WTaN2(110) surface (Cmc2_1), 4.1 Å thick film; BEEF-vdW; workfunction: 3.8 eV
ZrPdSb2, thin film exposing the (100) face, with a thickness of about 8 Å, orientation given in the ordered crystal's own axes; PBEsol; workfunction: 4.4 eV
Hg2U(10-10) surface (P6/mmm), 17.6 Å thick film; PBEsol; workfunction: 4.5 eV
PdPt4Fe5(101) surface (P4/mmm), 10.6 Å thick film; PBEsol; workfunction: 4.8 eV
RuW4Ta5, thin film exposing the (110) face, around 9 angstroms thick, outermost ruthenium swapped out for nickel; HSE06; workfunction: 4.8 eV
FeMnSi(10-10) surface (P-62m), 10.9 Å thick film; r2SCAN; workfunction: 4.4 eV
V10Mn (C2/m), (001) surface, 4.9 Å film; PBEsol; workfunction: 4.0 eV
WTiN2(11-20) surface (P3m1), 7.6 Å thick film; optB88-vdW; workfunction: 4.0 eV
NiPd3(0001) surface (P6_3/mmc), 6.6 Å thick film; r2SCAN; workfunction: 5.1 eV
VNbTa3(100) surface (C2/m), 6.6 Å thick film; r2SCAN+SOC; workfunction: 3.7 eV
AgPt(010) surface (Pmmn), 9.4 Å thick film; HSE06 (remark: doubtful: the cells may differ in a second way, such as a distortion that only some of them made, so their differences needn't come from the stated change); workfunction: 5.0 eV
Y3Fe4Ga4 (I-43m), (001) surface, 10.9 Å film; r2SCAN (remark: doubtful); workfunction: 4.7 eV